First-principles data

compound  symmetry  case  theory  remark  result
tetragonal Cu4Ag3LiBa4As8  I-42m, tetragonal  -  PBEsol  -  formation energy per atom -0.60 eV/atom
L10 PtCo  -  Mn_Co, 12.5% Mn substitution  r2SCAN  -  DOS within ~0.4 eV of E_F 0.749 states/eV per atom; electron spin polarization in an energy window around E_F -56.52 %; net spin magnetization integrated over the cell 21.19 μ_B; largest atomic spin magnetic moment 3.834 μ_B
hafnium indium carbide MAX phase  -  neutral V_In, supercell of 32 atoms  r2SCAN  -  average outward relaxation of the first-neighbor shell around the defect -0.003 Å; displacement d_max of the most displaced host atom 0.029 Å
CdZnS2  Pmn21  (100) surface, 5.9 Å film  vdW-DF-C09  doubtful: it includes the strain energy of another functional's geometry  γ_surf 0.63 J/m^2
Ba2CuO3  Immm  (100) surface, 5.6 Å film  MS-PBEl  doubtful  DOS within ~0.2 eV of E_F 0.318 states/eV per atom
Sc5S6  C2/m  In substituting for Sc (site 3 of 3), 1 in 15  r2SCAN  -  DOS within ~0.4 eV of E_F 0.416 states/eV per atom
monoclinic ordered In0.5Al0.5I2  P2_1/m, monoclinic  -  HSE06  -  calculated widest gap in the density of states around E_F 3.478 eV; calculated HOMO-LUMO gap 3.478 eV
MgSc4In3  Pmma  Ta substituting for Sc (site 2 of 2), 1 in 16  WC  doubtful: it includes the strain energy of another functional's geometry  substitution energy 1.75 eV
L12 Ir3Ti(111) surface  Pm-3m, cubic  4.4 Å thick  HSE06  -  calculated electronic band gap 0.00 eV
rhombohedral strontium cobalt germanide SrCoGe2(11-20) surface  R-3m, rhombohedral  4.0 Å thick  vdW-DF-cx  doubtful: the average over energy may be far from the value at the Fermi level itself, and can even change the other way  DOS within ~0.2 eV of E_F 0.967 states/eV per atom
monoclinic titanium nickel arsenide Ti2NiAs  P2_1/m, monoclinic  -  LDA  -  DOS within ~0.2 eV of E_F 0.894 states/eV per atom
monoclinic yttrium copper silicide Y3Cu4Si2  C2/m, monoclinic  -  HSE06  -  DOS within ~0.4 eV of E_F 0.332 states/eV per atom
Y6PtIn2  P-62m  -  AM05  -  DOS within ~0.4 eV of E_F 1.378 states/eV per atom
K2NiF4-type dicalcium silicate(100) surface  I4/mmm, tetragonal  3.6 Å thick  r²SCAN+D3(BJ)  -  electron affinity 1.10 eV
Ta6W5Al  Immm  -  EAM (force field)  -  bulk modulus 201 GPa
Ag2Bi2O2SSe  P4mm  Te substituting for Se, 1 in 4  BEEF-vdW  doubtful: it includes the strain energy of another functional's geometry  substitution energy 0.38 eV
monoclinic cadmium zinc oxide CdZn2O3  Cc, monoclinic  neutral H_i, 36-atom cell, μ_i = μ_i(pure element)  r²SCAN+rVV10  doubtful: it includes the strain energy of another functional's geometry  defect formation enthalpy ΔH_f 0.38 eV
θ-tantalum nitride  -  H_N, substitution level 1/18  TM  -  DOS within ~0.4 eV of E_F 0.217 states/eV per atom
tetragonal Sc5GeTe4(110) surface  I4/m, tetragonal  12.9 Å thick  HSE06  doubtful: it includes the strain energy of another functional's geometry  γ_surf 0.50 J/m^2
tetragonal Hf2Pd3Ag intermetallic  P4mm, tetragonal  neutral V_Ag, supercell of 24 atoms  r2SCAN  -  average outward relaxation of the first-neighbor shell around the defect -0.044 Å; displacement d_max of the most displaced host atom 0.046 Å
rhombohedral TiSiC2(11-20) surface  R3m, rhombohedral  4.8 Å thick  r2SCAN  -  γ_surf 2.40 J/m^2
La6ZnIn5  Cmmm  (100) surface, 8.2 Å film  r2SCAN  -  DOS within ~0.2 eV of E_F 1.140 states/eV per atom
VCr2Mn  F-43m  (110) surface, 10.0 Å film  WC  doubtful: it includes the strain energy of another functional's geometry  γ_surf 3.77 J/m^2
cubic barium titanium niobium oxide Ba2TiNbO6  Fm-3m, cubic  -  r2SCAN  -  DOS within ~0.4 eV of E_F 0.228 states/eV per atom